Calculated properties

| compound | functional | interface energy E_int [J/m2] |
|---|---|---|
| film of Mo3Si on Ge(110) | DFT-r2SCAN | 1.58 |
| film of YSb on Si(001) | DFT-r2SCAN | 0.780 |
| film of HfSi2 on AlAs(110) | DFT-r2SCAN | 1.05 |
| film of Zr2Si on Ge(001) | DFT-r2SCAN | 0.374 |
| In on CdZnTe2(001) | DFT-r2SCAN | 0.137 |
| film of NiSi on Si(111), with Sn segregated at the interface | DFT-r2SCAN | 1.21 |
| Ho on GaP(110) | DFT-r2SCAN | -3.41 |
| film of VSi2 on Cd2SeTe(001) | DFT-r2SCAN | 1.46 |
| film of Mo on Ga2AsP(110) | DFT-r2SCAN | 1.17 |
| YSi on AlSb(001) | DFT-r2SCAN | 0.169 |
| film of Nb on SiGe(110) | DFT-r2SCAN | 0.111 |
| film of Ta5Si3 on Ge(001) | DFT-r2SCAN | 1.40 |
| film of Ta2Si on SiGe(001) | DFT-r2SCAN | 1.36 |
| Cu on GaP(110) | DFT-r2SCAN | 1.10 |
| film of GdSi2 on Ge(111) | DFT-r2SCAN | -0.244 |
| film of PdCoO2 on Ge(110) | DFT-r2SCAN | -1.53 |
| film of Er3Si5 on Ge(111) | DFT-r2SCAN | -0.0974 |
| Li on InAlP2(110) | DFT-r2SCAN | -3.55 |